With r2SCAN+rVV10 with HSE06 band edges, we obtain for Ru(0001) on Si-ended La2SiO5(010) (X1 oxyorthosilicate structure) an electron barrier of 2.27 eV.
Calculations on Ta2Ni9Be (P4/mmm) with DFT-r2SCAN yield a density of 11.04 g/cm³, an energy above competing phases of 25 meV/atom, a cohesive energy of 5.41 eV/atom and a states at Fermi level of 0.12 per eV per atom.
Calculations on the P21212 Pd7Se4(010)/Fm-3m TiC(100) interface with r2SCAN+rVV10 yield a work of separation of 1.63 J/m², a shortest distance across of 2.01 Å and a contact potential of 0.393 eV.
With HSE06 + spin-orbit coupling, we obtain for Ga0.8125Al0.1875As/AlAs on a (001) AlAs0.25P0.75 substrate an electron barrier from the first layer into the second of -0.409 eV, a hole barrier from the first layer into the second of 0.500 eV, a theoretical first layer's gap of 1.66 eV and a theoretical second layer's gap of 1.75 eV.
Calculations on an Im-3m Nb(100)/P-4m2 CdZnTe2(100) [zincblende (110)] Schottky contact, fit 3 with r2SCAN+rVV10 with HSE06 band edges (remark: this method failed a lab check: a barrier's change between two metals on one substrate) yield an electron barrier of 0.381 eV and a hole barrier of 1.15 eV.
With DFT-r2SCAN, we obtain for InHf4N3 (P63/mmc) a bulk modulus of 198 GPa.
Calculations on polar orthorhombic hafnia-structured ZrO2(210) covered by Ta(110) with r2SCAN+rVV10 with HSE06 band edges yield an electron barrier of 1.25 eV.
Calculations on the PdSe2/MoSe2 vdW heterojunction with r2SCAN+rVV10 with HSE06 band edges yield an electron barrier from the lower sheet into the upper of 0.129 eV.
With DFT-r2SCAN, we obtain for MnFeGa(101) (Pnma) a surface energy of 1.74 J/m2.
With r2SCAN+rVV10, we obtain for the Fm-3m Ir(110)/Fd-3m La2Zr2O7(110) interface (remark: this method failed a lab check: work of separation) a work of separation of 1.52 J/m².
Calculations on P in Pt at 700 K with DFT-r2SCAN yield a segregation energy at the deepest site of -2.20 eV and a volume added per dissolved atom of 1.05 Å³.
With r2SCAN+rVV10 with HSE06 band edges, we obtain for 1L GaS supported on PtTe2 (remark: this method failed a lab check: a barrier's change between two contacts, against spectra) an electron barrier of 0.768 eV and a hole barrier of 2.51 eV.